step in which adsorbed Rh(CH2CHCH2)2 and adsorbed O react to give adsorbed Rh(CH2CHCH2) and adsorbed CH2CH(CH2)O on Rh(100) | optB88-vdW//rev-vdW-DF2 (remark: this method puts whole depositions too far uphill) | reaction energy (each species adsorbed separately): 0.45 eV
Ru(CH3CH(CH2)CH3)Cl(CO)3* → RuCl(CO)3* + CH3CH(CH2)CH3* on the Al/Ru-terminated RuAl(110) surface | r²SCAN+rVV10//rev-vdW-DF2 (remark: the same calculation in rev-vdW-DF2 missed its lab check; a ligand is bound by another atom than usual; only an estimate, as no saddle converged; the slab's lower magnetic state isn't used) | activation barrier from the adsorbed reactant: 1.81 eV
oxygen vacancy in amorphous tin–zinc oxide (Sn:Zn atomic ratio 1:1), mean over sites, Fermi level at the conduction band minimum, against ½O2 | HISS (remark: a learned potential made the glass; not checked against measurements) | formation energy (charge +2): 4.24 eV
amorphous SiO2 with 4.1 OH per nm², reaction (O)2Al(OiPr)* + H2O → (O)2Al(OH)* + iPrOH (co-reactant's ligand exchange; following O-H* + AlMe2(OiPr) → O-AlMe(OiPr)* + CH4 and then O-H* + O-AlMe(OiPr)* → (O)2Al(OiPr)* + CH4; the grafted Al is bonded to two O, one OH and one Si of the surface), 1.45 nm² cell | transition-state theory on rev-vdW-DF2//r²SCAN+rVV10 (remark: r2SCAN+rVV10 missed its lab check on barriers; one patch of a glass that a learned potential made; the products lie above the transition state) | log10 of the rate constant of crossing the barrier in s⁻¹ (from the adsorbed state, 100 °C): 8.7 | log10 of the rate constant of crossing the barrier in s⁻¹ (from the adsorbed state, 200 °C): 9.4 | log10 of the rate constant of crossing the barrier in s⁻¹ (from the adsorbed state, 300 °C): 9.9 | log10 of the rate constant of crossing the barrier in s⁻¹ (from the adsorbed state, 400 °C): 10.2
Ag at the Σ13 (31-40)[0001] STGB in hcp Ru, one solute atom per 0.83 nm² | r2SCAN (remark: not checked against measurements; the host has moments that may be an artifact) | free-surface segregation energy from a substitutional site in bulk Ru (negative if bound) (solute left where the cleavage finds it): -2.10 eV
c-boron nitride, Co_B defect, charge +1, spin 1/2, about Cs symmetry, nucleus: B with 4 N at 1.55 to 1.56 Å, 2.64 Å from the atom with the most spin, mean of 2 alike | DD-PBE0 on HSE06 geometries | isotropic ¹¹B hyperfine coupling a: 6.00 MHz | axial ¹¹B hyperfine coupling b (A∥ = a + 2b): 1.32 MHz | quadrupole coupling eQVzz/h of ¹¹B: 0.42 MHz | net spin on the atom (in its Voronoi cell): 0.006 electrons
CH2CHCH adsorbed on the Si-terminated (011) surface of MnP-type RhSi (axes b < a < c) with 10.1 Si per nm² adsorbed beforehand, 1.58 nm² cell | rev-vdW-DF2 (remark: the search may have missed a lower arrangement of the layer) | shortest bond from adsorbate C to surface Si: 1.92 Å | longest C-H bond length within the adsorbate: 1.11 Å | longest C-C bond length within the adsorbate: 1.54 Å
zinc-blende gallium monoarsenide, Ga_As–Ga_As pair, charge 0, spin 1, about Cs symmetry, nucleus: As with 4 Ga at 2.45 to 2.48 Å, 3.92 Å from the atom with the most spin, mean of 2 alike | HSE06 (remark: the ground state is unsure) | quadrupole coupling eQVzz/h of ⁷⁵As: 9.23 MHz | field-gradient asymmetry η: 0.80 | net spin on the atom (in its Voronoi cell): 0.037 electrons | net s spin on the atom (in its PAW sphere): 0.002 electrons | net p spin on the atom (in its PAW sphere): 0.020 electrons